Simulation summary

| crystal | case | functional | remark | solution energy relative to an isolated Ga atom [eV] |
|---|---|---|---|---|
| extra Ga atom in borosilicate glass with four B to 15 Si | q = +1 e, Fermi level in mid-gap, arithmetic mean over the global-minimum sites of the cells | DD-PBE0 on r2SCAN geometries | not checked against measurements; the glass is a bond-switching model | -2.27 |